DFT results

HSE06+D3 gives C4H8N2O2Se (space group P-1) (-1.5% uniaxial strain along [010]) a longest distance from Se to its first shell of neighbours of 1.931 Å and a mean transverse strain of 0.534 %.
DFT (PBEsol) predicts that Sn7Ge4C (space group P3m1) has a density of states within about 0.4 eV of the Fermi level of 0.220 states/eV per atom.
SOGGA11 predicts that Rh4NiAgAl6 (space group C2/m) has an energy of formation of -0.8 eV/atom.
BEEF-vdW predicts that C18H12P4 (space group P-1) (remark: doubtful) has a hole mass (harmonic mean over directions) of 2.296 m_e.
rigid-ion Morse (force field) predicts that zirconium titanate (space group Pmmm) (-2.4% uniaxial strain along [010]) has an energy relative to the unstrained cell of 10.08 meV/atom and a uniaxial stress, positive in tension of -11.74 GPa.
MACE-MPA-0 (machine-learned potential) predicts that Ti3IrCo2 (space group P-3m1) has a volume of 14 Å³/atom.
r2SCAN meta-GGA gives Pb2Hf7O16 (space group R-3) (+3.6% shear strain between [1-100] and [0001]) an energy relative to the unstrained cell of 5.030 meV/atom and a shear stress of 3.558 GPa.
PET-MAD-S 1.6 (machine-learned potential) gives Cs3TaO2S2 (space group Imm2) (remark: doubtful: it relaxed to a cell whose proportions differ from the given one's by over 8%) a volume of 34 Å³/atom.
vdW-DF2 gives CoNiGe2Si2 (space group R3m) a density of states within about 0.2 eV of the Fermi level of 0.252 states/eV per atom.
TASK gives AlB6N7 (space group R3) (remark: doubtful) a hole mass (harmonic mean over directions) of 3.024 m_e.
r²SCAN+rVV10 gives AsS (space group Fm-3m) a mean Fermi velocity of 12.27 10⁵ m/s.
r2SCAN meta-GGA gives Pt3O8 (space group R-3) (-1% biaxial strain in the (0001) plane) a strain normal to the (0001) plane of 0.627 %.